First-principles data

Compound & Symmetry & Functional & Result \\
\hline
WScCa2O6 & P2_1/c & r²SCAN+U & root-mean-square displacement of tungsten atoms along a at 298 K 0.053 Å; rms displacement of W along the b axis at 298 K 0.053 Å; root-mean-square displacement of tungsten along the c axis at 298 K 0.052 Å; root-mean-square displacement of oxygen atoms along a at 298 K 0.081 Å; rms displacement of O along the b axis at 298 K 0.083 Å; root-mean-square displacement of oxygen along the c axis at 298 K 0.083 Å \\
Cs2ThF6 & Immm & r2SCAN & root-mean-square displacement of fluorine atoms along a at 298 K 0.144 Å; rms displacement of F along the b axis at 298 K 0.140 Å; root-mean-square displacement of fluorine along the c axis at 298 K 0.158 Å \\
Rh2BaGe4S6 & Pbca & r2SCAN & root-mean-square displacement of barium atoms along a at 298 K 0.100 Å; rms displacement of Ba along the b axis at 298 K 0.108 Å; root-mean-square displacement of barium along the c axis at 298 K 0.103 Å; root-mean-square displacement of rhodium atoms along a at 298 K 0.060 Å; rms displacement of Rh along the b axis at 298 K 0.060 Å; root-mean-square displacement of rhodium along the c axis at 298 K 0.061 Å \\
In2BaSi3O10 & P2_1/m & r2SCAN & root-mean-square displacement of silicon atoms along a at 298 K 0.064 Å; rms displacement of Si along the b axis at 298 K 0.067 Å; root-mean-square displacement of silicon along the c axis at 298 K 0.065 Å; root-mean-square displacement of oxygen atoms along a at 298 K 0.087 Å; rms displacement of O along the b axis at 298 K 0.090 Å; root-mean-square displacement of oxygen along the c axis at 298 K 0.089 Å \\
LiGaS2 (lithium thiogallate) & Pna2_1 & r2SCAN & root-mean-square displacement of lithium atoms along a at 298 K 0.140 Å; rms displacement of Li along the b axis at 298 K 0.135 Å; root-mean-square displacement of lithium along the c axis at 298 K 0.142 Å; root-mean-square displacement of gallium atoms along a at 298 K 0.097 Å; rms displacement of Ga along the b axis at 298 K 0.099 Å; root-mean-square displacement of gallium along the c axis at 298 K 0.099 Å \\
K2S2 & P-62m & r²SCAN+rVV10 & root-mean-square displacement of potassium along the c axis at 298 K 0.153 Å; K RMS displacement ⊥ c at 298 K 0.143 Å; root-mean-square displacement of sulfur along the c axis at 298 K 0.133 Å; S RMS displacement ⊥ c at 298 K 0.146 Å \\
In2CaSe4 & Cccm & r²SCAN+rVV10 & root-mean-square displacement of calcium atoms along a at 298 K 0.152 Å; rms displacement of Ca along the b axis at 298 K 0.139 Å; root-mean-square displacement of calcium along the c axis at 298 K 0.120 Å; root-mean-square displacement of indium atoms along a at 298 K 0.091 Å; rms displacement of In along the b axis at 298 K 0.131 Å; root-mean-square displacement of indium along the c axis at 298 K 0.129 Å \\
CuTh2(PO4)3 & C2/c & r2SCAN & root-mean-square displacement of phosphorus atoms along a at 298 K 0.074 Å; rms displacement of P along the b axis at 298 K 0.069 Å; root-mean-square displacement of phosphorus along the c axis at 298 K 0.082 Å; root-mean-square displacement of oxygen atoms along a at 298 K 0.108 Å; rms displacement of O along the b axis at 298 K 0.103 Å; root-mean-square displacement of oxygen along the c axis at 298 K 0.119 Å \\
BiGaNi2Zr2 & I-42d & r2SCAN & root-mean-square displacement of bismuth along the c axis at 298 K 0.067 Å; Bi RMS displacement ⊥ c at 298 K 0.063 Å \\
olivine FeMnSiO4 & - & r²SCAN+U & root-mean-square displacement of silicon atoms along a at 298 K 0.070 Å; rms displacement of Si along the b axis at 298 K 0.070 Å; root-mean-square displacement of silicon along the c axis at 298 K 0.059 Å; root-mean-square displacement of oxygen atoms along a at 298 K 0.087 Å; rms displacement of O along the b axis at 298 K 0.086 Å; root-mean-square displacement of oxygen along the c axis at 298 K 0.076 Å \\
SnZnSr & P6_3/mmc & r2SCAN & root-mean-square displacement of strontium along the c axis at 298 K 0.109 Å; Sr RMS displacement ⊥ c at 298 K 0.108 Å; root-mean-square displacement of zinc along the c axis at 298 K 0.145 Å; Zn RMS displacement ⊥ c at 298 K 0.095 Å; root-mean-square displacement of tin along the c axis at 298 K 0.124 Å; Sn RMS displacement ⊥ c at 298 K 0.086 Å \\
AlInZnSe4 & I-4 & r²SCAN+rVV10 & root-mean-square displacement of zinc along the c axis at 298 K 0.120 Å; Zn RMS displacement ⊥ c at 298 K 0.115 Å; root-mean-square displacement of indium along the c axis at 298 K 0.114 Å; In RMS displacement ⊥ c at 298 K 0.106 Å; root-mean-square displacement of aluminum along the c axis at 298 K 0.099 Å; Al RMS displacement ⊥ c at 298 K 0.110 Å \\
K3Lu(PO4)2 & P21/m & r2SCAN & root-mean-square displacement of phosphorus atoms along a at 298 K 0.085 Å; rms displacement of P along the b axis at 298 K 0.071 Å; root-mean-square displacement of phosphorus along the c axis at 298 K 0.071 Å; root-mean-square displacement of oxygen atoms along a at 298 K 0.123 Å; rms displacement of O along the b axis at 298 K 0.109 Å; root-mean-square displacement of oxygen along the c axis at 298 K 0.107 Å \\
ThAgRbSe3 & Cmcm & r²SCAN+rVV10 & root-mean-square displacement of rubidium atoms along a at 298 K 0.137 Å; rms displacement of Rb along the b axis at 298 K 0.133 Å; root-mean-square displacement of rubidium along the c axis at 298 K 0.177 Å; root-mean-square displacement of silver atoms along a at 298 K 0.131 Å; rms displacement of Ag along the b axis at 298 K 0.151 Å; root-mean-square displacement of silver along the c axis at 298 K 0.111 Å \\
Ba3Sb2P & P-62m & r²SCAN+rVV10 & root-mean-square displacement of barium along the c axis at 298 K 0.115 Å; Ba RMS displacement ⊥ c at 298 K 0.113 Å; root-mean-square displacement of antimony along the c axis at 298 K 0.111 Å; Sb RMS displacement ⊥ c at 298 K 0.121 Å; root-mean-square displacement of phosphorus along the c axis at 298 K 0.105 Å; P RMS displacement ⊥ c at 298 K 0.122 Å \\
Ca4RhO6 & R-3c & r2SCAN & root-mean-square displacement of calcium along the c axis at 298 K 0.075 Å; Ca RMS displacement ⊥ c at 298 K 0.083 Å; root-mean-square displacement of rhodium along the c axis at 298 K 0.053 Å; Rh RMS displacement ⊥ c at 298 K 0.060 Å; root-mean-square displacement of oxygen along the c axis at 298 K 0.076 Å; O RMS displacement ⊥ c at 298 K 0.089 Å \\
barium chloroarsenate apatite & - & r2SCAN & root-mean-square displacement of barium along the c axis at 298 K 0.087 Å; Ba RMS displacement ⊥ c at 298 K 0.100 Å; root-mean-square displacement of arsenic along the c axis at 298 K 0.083 Å; As RMS displacement ⊥ c at 298 K 0.083 Å; root-mean-square displacement of oxygen along the c axis at 298 K 0.118 Å; O RMS displacement ⊥ c at 298 K 0.126 Å \\
ferruccite (NaBF4) & Cmcm & r2SCAN & root-mean-square displacement of sodium atoms along a at 298 K 0.155 Å; rms displacement of Na along the b axis at 298 K 0.134 Å; root-mean-square displacement of sodium along the c axis at 298 K 0.128 Å; root-mean-square displacement of boron atoms along a at 298 K 0.127 Å; rms displacement of B along the b axis at 298 K 0.114 Å; root-mean-square displacement of boron along the c axis at 298 K 0.126 Å \\
UCa2Tl3Se6 & C2/m & r²SCAN+rVV10 & root-mean-square displacement of uranium atoms along a at 298 K 0.085 Å; rms displacement of U along the b axis at 298 K 0.083 Å; root-mean-square displacement of uranium along the c axis at 298 K 0.096 Å; root-mean-square displacement of selenium atoms along a at 298 K 0.107 Å; rms displacement of Se along the b axis at 298 K 0.107 Å; root-mean-square displacement of selenium along the c axis at 298 K 0.114 Å \\
Sr2GeO4 (strontium orthogermanate) & Fddd & r2SCAN & root-mean-square displacement of strontium atoms along a at 298 K 0.090 Å; rms displacement of Sr along the b axis at 298 K 0.098 Å; root-mean-square displacement of strontium along the c axis at 298 K 0.084 Å; root-mean-square displacement of germanium atoms along a at 298 K 0.074 Å; rms displacement of Ge along the b axis at 298 K 0.085 Å; root-mean-square displacement of germanium along the c axis at 298 K 0.077 Å \\
PrCrGe3 & P63/mmc & r2SCAN & root-mean-square displacement of praseodymium along the c axis at 298 K 0.098 Å; Pr RMS displacement ⊥ c at 298 K 0.089 Å; root-mean-square displacement of chromium along the c axis at 298 K 0.078 Å; Cr RMS displacement ⊥ c at 298 K 0.082 Å; root-mean-square displacement of germanium along the c axis at 298 K 0.095 Å; Ge RMS displacement ⊥ c at 298 K 0.078 Å \\
Tb4N2Se3 & C2/m & r2SCAN & root-mean-square displacement of terbium atoms along a at 298 K 0.078 Å; rms displacement of Tb along the b axis at 298 K 0.072 Å; root-mean-square displacement of terbium along the c axis at 298 K 0.075 Å; root-mean-square displacement of nitrogen atoms along a at 298 K 0.088 Å; rms displacement of N along the b axis at 298 K 0.078 Å; root-mean-square displacement of nitrogen along the c axis at 298 K 0.082 Å \\
KGe3As3 & Pnma & r²SCAN+rVV10 & root-mean-square displacement of arsenic atoms along a at 298 K 0.124 Å; rms displacement of As along the b axis at 298 K 0.098 Å; root-mean-square displacement of arsenic along the c axis at 298 K 0.114 Å \\
monoclinic zirconia & - & r2SCAN & root-mean-square displacement of zirconium atoms along a at 298 K 0.056 Å; rms displacement of Zr along the b axis at 298 K 0.054 Å; root-mean-square displacement of zirconium along the c axis at 298 K 0.055 Å; root-mean-square displacement of oxygen atoms along a at 298 K 0.072 Å; rms displacement of O along the b axis at 298 K 0.075 Å; root-mean-square displacement of oxygen along the c axis at 298 K 0.074 Å \\